Simulation summary

We ran r2SCAN on BaMgO2 (space group Cmcm) and found that its E(VB) − E(VB−1) is 0.15 eV.
We ran r2SCAN on NaTl2GaF6 (space group Fm-3m) and found that its E(VB) − E(VB−1) is 0.00 eV.
When C9H14N3O10S3Tb (space group P-1) is calculated with r2SCAN+rVV10, the E(VB) − E(VB−1) is 0.06 eV.
We ran r2SCAN on Cs3ScTa2O8 (space group P-3m1) and found that its E(VB) − E(VB−1) is 0.00 eV.
When Cs2Y2ZrS6 (space group C2/m) is calculated with r2SCAN+rVV10, the E(VB) − E(VB−1) is 0.00 eV.
When ordered In0.75Ga0.25Sb (space group I-42m) is calculated with r2SCAN+rVV10, the E(VB) − E(VB−1) is 0.00 eV.
When C10H8N2O4S (space group P-1) is calculated with r2SCAN+rVV10, the E(VB) − E(VB−1) is 0.00 eV.
We ran r2SCAN+rVV10 on FrCu3SeS (space group P3m1) and found that its E(VB) − E(VB−1) is 0.00 eV.
We ran r2SCAN+rVV10 on C17H14FeO3 (space group P-1) and found that its E(VB) − E(VB−1) is 0.01 eV.
When Na2LaSbS4 (space group Imma) is calculated with r2SCAN, the E(VB) − E(VB−1) is 0.00 eV.
We ran r2SCAN+rVV10 on C19H13Br2N3O2 (space group C2/c) and found that its E(VB) − E(VB−1) is 0.00 eV.
We ran r2SCAN on ordered Ba0.5Sr1.5NH (space group Cm) and found that its E(VB) − E(VB−1) is 0.01 eV.
When C4H14Cl2N2 (space group P21/c) is calculated with r2SCAN+rVV10, the E(VB) − E(VB−1) is 0.05 eV.
When Na6P4O10·4H2O (space group P-1) is calculated with r2SCAN, the E(VB) − E(VB−1) is 1.11 eV.
When TlNpO4 (space group C2/c) is calculated with r2SCAN, the E(VB) − E(VB−1) is 0.08 eV.
When K2H7P3O9 (space group P-1) is calculated with r2SCAN, the E(VB) − E(VB−1) is 0.00 eV.